Relaxed structures from a DFT study of the aqueous equilibrium [Ga(C10H12N2O8)]⁻ + H2O ⇌ [Ga(C10H12N2O8)(OH)]²⁻ + H⁺; ligand, in any protonation state: ethylenediaminetetraacetate

They can include metastable forms and fragments. Learned potentials proposed many of the starting structures.

A dissolved species (10 C, 1 Ga, 13 H, 2 N and 9 O atoms, charge -2, singlet), relaxed in B3LYP-D4 in a continuum of water:
35
pbc="F F F"
Ga 0.322 -0.612 1.201
O -0.962 -1.544 2.451
C -2.219 -1.377 2.234
O -3.116 -1.772 2.99
C -2.586 -0.597 0.969
N -1.487 -0.649 -0.01
C -1.476 -1.926 -0.759
C -0.148 -2.676 -0.696
O 0.735 -2.239 0.127
O 0.007 -3.674 -1.413
C -1.408 0.533 -0.9
C -0.001 0.679 -1.461
N 1.021 0.757 -0.381
C 1.067 2.092 0.257
C 0.177 2.219 1.489
O -0.252 1.13 2.018
O -0.063 3.348 1.942
C 2.354 0.302 -0.843
C 3.06 1.11 -1.949
O 2.54 2.165 -2.391
O 4.16 0.617 -2.326
H -3.528 -0.979 0.55
H -2.749 0.446 1.275
H -1.739 -1.762 -1.814
H -2.234 -2.606 -0.343
H -2.124 0.441 -1.731
H -1.691 1.419 -0.318
H 0.249 -0.183 -2.094
H 0.042 1.574 -2.096
H 0.805 2.887 -0.453
H 2.092 2.287 0.604
H 2.256 -0.733 -1.193
H 3.022 0.279 0.029
O 1.885 -0.843 2.205
H 1.989 -0.113 2.832

A dissolved species (10 C, 1 Ga, 13 H, 2 N and 9 O atoms, charge -2, singlet), relaxed in B3LYP-D4 in a continuum of water:
35
pbc="F F F"
Ga -1.212 0.582 -0.334
O -2.058 -0.824 0.796
C -1.763 -2.054 0.575
O -2.229 -3.005 1.217
C -0.804 -2.346 -0.576
N -0.156 -1.141 -1.144
C -0.357 -1.045 -2.6
C -1.749 -0.491 -2.915
O -2.313 0.19 -1.981
O -2.245 -0.687 -4.033
C 1.254 -0.998 -0.713
C 1.32 -0.553 0.74
N 0.566 0.711 0.966
C 0.111 0.846 2.37
C 1.178 0.969 3.475
O 2.398 0.999 3.175
O 0.705 1.039 4.645
C 1.307 1.903 0.495
C 0.971 2.314 -0.935
O -0.09 1.811 -1.457
O 1.705 3.128 -1.512
H -1.399 -2.848 -1.352
H -0.049 -3.069 -0.233
H -0.214 -2.014 -3.1
H 0.37 -0.336 -3.018
H 1.74 -0.265 -1.37
H 1.793 -1.951 -0.827
H 2.371 -0.429 1.032
H 0.886 -1.321 1.395
H -0.535 1.733 2.431
H -0.52 -0.02 2.607
H 2.392 1.759 0.575
H 1.043 2.763 1.127
O -2.319 1.89 0.419
H -2.098 2.761 0.06

A dissolved species with 12 outer waters (10 C, 1 Ga, 37 H, 2 N and 21 O atoms, charge -2, singlet), relaxed in B3LYP-D4 in a continuum of water:
71
pbc="F F F"
Ga -0.202 -0.346 -0.939
O -0.629 -1.734 0.413
C -0.2 -2.922 0.242
O -0.477 -3.86 1.014
C 0.677 -3.188 -0.976
N 1.013 -1.966 -1.742
C 0.581 -2.061 -3.15
C -0.913 -1.746 -3.271
O -1.44 -1.106 -2.29
O -1.543 -2.073 -4.287
C 2.416 -1.531 -1.545
C 2.588 -0.903 -0.166
N 1.648 0.236 0.041
C 1.309 0.462 1.464
C 2.411 0.939 2.409
O 3.591 1.06 2.008
O 2.004 1.181 3.59
C 2.096 1.473 -0.639
C 1.496 1.664 -2.029
O 0.496 0.912 -2.337
O 1.957 2.536 -2.772
H 0.13 -3.896 -1.615
H 1.59 -3.703 -0.642
H 0.794 -3.049 -3.583
H 1.115 -1.307 -3.744
H 2.665 -0.812 -2.336
H 3.107 -2.383 -1.643
H 3.627 -0.568 -0.049
H 2.391 -1.645 0.619
H 0.497 1.199 1.504
H 0.902 -0.472 1.874
H 3.191 1.512 -0.717
H 1.776 2.345 -0.052
O -1.414 0.836 -0.142
H -1.137 1.776 -0.186
O -4.921 0.827 1.352
H -4.045 0.666 1.782
H -5.21 1.687 1.691
O -1.413 1.897 -4.148
H -2.143 1.237 -4.155
H -0.726 1.514 -3.56
O 5.564 1.848 3.759
H 5.023 1.985 4.563
H 4.884 1.562 3.1
O -0.66 1.272 4.196
H -0.83 2.21 4.37
H 0.302 1.23 3.951
O -3.61 0.126 -3.979
H -3.083 -0.696 -3.999
H -3.758 0.308 -3.024
O 3.488 2.007 5.692
H 3.196 2.909 5.888
H 2.941 1.724 4.911
O -2.279 -2.536 2.933
H -2.288 -1.593 2.65
H -1.676 -2.978 2.304
O -2.384 0.209 2.267
H -1.962 0.43 1.388
H -1.802 0.625 2.944
O -0.917 3.599 -0.335
H -0.07 3.823 -0.746
H -1.579 3.635 -1.072
O -2.826 3.425 -2.299
H -3.319 2.668 -1.907
H -2.297 2.993 -3.013
O 0.431 -6.418 0.516
H 0.831 -6.395 -0.366
H 0.122 -5.493 0.668
O -3.816 0.997 -1.275
H -4.384 0.956 -0.477
H -2.898 0.877 -0.896
